Simulation summary

According to r2SCAN+rVV10, the (10-11) surface of CsRb2BN2 (space group #194) has a surface energy of 0.40 J/m2.